* NbWFe4 in P63mc: PBEsol net spin moment 0.24 μB/atom
* lanthanum copper iron oxide (La2CuFeO6) in Pmn21: r²SCAN+U net spin moment 0.00 μB/atom
* beryllium aluminate in Fd-3m: r2SCAN net spin moment 0.00 μB/atom
* radium telluride in Cmcm: r2SCAN net spin moment 0.00 μB/atom
* cesium vanadium sulfide (Cs4VS4) in P42/nmc: r²SCAN+rVV10 (remark: the magnetic order is undecided) net spin moment 0.11 μB/atom
* gallium ruthenium oxide (Ga2RuO6) in Pna21: HSE06 net spin moment 0.00 μB/atom
* MnNb2MoN2 in P4mm: r2SCAN net spin moment 0.00 μB/atom
* Hf-Zn compound HfZn3 in Cmcm: r2SCAN net spin moment 0.00 μB/atom
* sodium tellurite in P21/c: HSE06 net spin moment 0.00 μB/atom
* strontium niobium oxide (SrNb2O5) in Cmmm: r²SCAN+rVV10 net spin moment 0.00 μB/atom
* NiMnCr2O6 in R3: r²SCAN+U net spin moment 0.70 μB/atom
* chromium antimonate in Pna21: r²SCAN+U net spin moment 0.00 μB/atom
* CoGeNS2 in Pmn21: r²SCAN+rVV10 net spin moment 0.00 μB/atom
* aluminum niobium molybdenum oxide (AlNbMoO7) in Cm: r²SCAN+rVV10 net spin moment 0.00 μB/atom
* SrFe4C3 in P4/mmm: r2SCAN net spin moment 0.00 μB/atom
* Zr3Tl2B4 in P-3m1: r2SCAN net spin moment 0.08 μB/atom
* chromium silicide (Cr4Si3) in P-1: r2SCAN (remark: the magnetic order is undecided) net spin moment 0.17 μB/atom
* manganese iron iridium oxide (MnFe2IrO6) in I212121: r²SCAN+U net spin moment 0.10 μB/atom
* copper vanadium oxide (Cu3VO5) in C2/m: r²SCAN+U (remark: the magnetic order is undecided) net spin moment 0.00 μB/atom
* palladium telluride (Pd5Te4) in P-3m1: r²SCAN+rVV10 net spin moment 0.00 μB/atom
* SrFeSi2O6 in C2221: r²SCAN+U net spin moment 0.00 μB/atom
* zinc cobalt fluoride (Zn2CoF6) in Pbcn: r²SCAN+U+rVV10 (remark: the magnetic order is undecided) net spin moment 0.33 μB/atom
* lithium strontium copper telluride (Li3SrCuTe3) in R3m: r²SCAN+rVV10 net spin moment 0.00 μB/atom
* Ga2GeTe4 in P1: r²SCAN+rVV10 net spin moment 0.00 μB/atom
* Li14ZnSn in P4/mmm: r2SCAN net spin moment 0.00 μB/atom
* zinc cobalt iron oxide (Zn2Co2FeO5) in C2: r²SCAN+U net spin moment 0.20 μB/atom
* lithium gadolinium hafnium oxide (LiGdHfO4) in P4/nmm: r2SCAN net spin moment 0.00 μB/atom
* magnesium beryllium oxide (MgBeO2) in Pna21: r2SCAN net spin moment 0.00 μB/atom
* cobalt tin fluoride (CoSnF7) in P42/mmc: r²SCAN+U+rVV10 net spin moment 0.00 μB/atom
* lanthanum aluminum oxide (La2AlO4) in I4/mmm: r2SCAN (remark: the magnetic order is undecided) net spin moment 0.03 μB/atom
* barium zirconium niobium selenide (BaZrNbSe5) in P-1: r2SCAN net spin moment 0.00 μB/atom
* Mg5CBi2 in Cmcm: r²SCAN+rVV10 net spin moment 0.00 μB/atom